Calculated properties

Ru(0001) with 1 ML of H in fcc sites, surface Ru atom (bonded to 4 H and 9 Ru, and to Si of the adsorbate; 0.3 Å above the adsorbate-free surface's top heavy atom; one of 2 alike) beside intact adsorbed SiH3(NMe2), coverage 0.99 per nm² | r2SCAN on r2SCAN+rVV10 geometries | ground-state QTAIM charge of Ru 0.02 e | Bader charge of Ru with the core hole (hole charge included) -0.27 e
gaseous WO2I2, name: diiododioxotungsten | binary-encounter-Bethe (BEB) theory on G0W0 levels//ωB97X-D3(BJ) (remark: not checked against measurements) | total electron-impact ionization cross section Q_ion(12 eV) 0.799 Å² | total electron-impact ionization cross section Q_ion(15 eV) 3.40 Å² | total electron-impact ionization cross section Q_ion(20 eV) 7.68 Å² | total electron-impact ionization cross section Q_ion(30 eV) 13.0 Å² | total electron-impact ionization cross section Q_ion(50 eV) 16.7 Å² | total electron-impact ionization cross section Q_ion(70 eV) 17.2 Å²